β-Sn3N4 (P63/m), +1% uniaxial strain along [0001] by DFT (PBEsol) => mean transverse strain -0.281 %
tetragonal Bi2O2Se (I4/mmm, No. 139) by MACE-MPA-0 (machine-learned potential) => lowest optical phonon at the zone centre (negative if imaginary) 26.73 cm⁻¹
NiAs-type MnSe, +1% axial strain in the [1-100] direction by DFT (PBEsol) => net magnetic moment 0.0 μB per atom
monoclinic Ge4SSe3 (Pm, No. 6), +0.5% equibiaxial strain in (001) by rev-vdW-DF2 => lattice constant a 4.394 Å, lattice constant b 3.861 Å, lattice constant c 10.91 Å, density 5.020 g/cm³, mean distance to the nearest neighbour 2.541 Å, shortest distance from Ge to its first shell of neighbours 2.432 Å
monoclinic GaAl2InPAs3 (Pm, No. 6), +1.5% equibiaxial strain in (001) by PET-OMAD-S+D3(BJ) (machine-learned potential) => energy relative to the unstrained cell 4.356 meV/atom, mean in-plane stress, positive in tension 2.026 GPa
orthorhombic HgZnSSe (Pmm2, No. 25), -3% equibiaxial strain in (001) by revPBE => volume 25 Å³ per atom
monoclinic Al3SbP2 (Cc, No. 9) by DFT (PBE) (remark: doubtful) => hole mass (harmonic mean over directions) 0.470 m_e
ZrSSe, freestanding sheet by DFT (PBEsol) => mean electron effective mass 0.39 electron masses